Within r²SCAN+rVV10, CuNb2S4 in P3m1 is found to have an average voltage vs. Li down to 0.05 V of 1.30 V, a specific capacity for lithium down to 0.05 V of 568 mAh/g and a ΔV/V (Li half-cell, discharged to 0.05 V) of 84 %.
K2FeAlO4 in #7 was studied in r²SCAN+U, where its largest atomic magnetic moment equals 3.79 μB, its μ0M equals 0.00 T and its FM stabilisation energy against the most favourable competing order equals -4.9 meV per magnetic atom.
Bi2O2S in #139 was studied in DFT-LDA, where its ΔHf equals -1.18 eV/atom.
ReCl4 in #64 was studied in r²SCAN+rVV10, where its theoretical density equals 4.77 g cm⁻³, its E_compound − E_competing phases equals 67 meV atom⁻¹ and its atomization energy per atom equals 3.48 eV/atom.
Within r2SCAN meta-GGA, LiTlCdCl4 in Cmc21 is found to have a ΔHf of -1.52 eV/atom.
CoAl3 in #136 was studied in DFT (PBE), where its net magnetic moment μ equals 0.00 Bohr magnetons per atom.
Within r2SCAN meta-GGA, Li15Sn2Si in #191 is found to have a ΔHf of -0.26 eV/atom.
Cs2WO4 in #160 was studied in HSE06 hybrid DFT, where its cell volume per atom equals 31.6 Å³ per atom.
CrF3 in #221 was studied in r²SCAN+U, where its largest atomic magnetic moment equals 2.39 μB, its μ0M equals 0.00 T and its FM stabilisation energy against the most favourable competing order equals -60 meV per magnetic atom. In experiments on CrF3 (rhombohedral VF3 type, R-3c), the ordered moment is 3 μB (for Cr, neutron diffraction).
Within r²SCAN+rVV10, Cs2PdAs2 in #63 is found to have a cell volume per atom of 31.6 Å³ per atom.
Within r²SCAN+U, almandine garnet Fe3Al2Si3O12 is found to have a theoretical density of 4.31 g cm⁻³ and an E_compound − E_competing phases of -2 meV atom⁻¹. As measured, it has a density of 4.32 g/cm³ (garnet).
Li2CuTaTe4 in #16 was studied in r²SCAN+rVV10, where its ΔHf equals -0.56 eV/atom.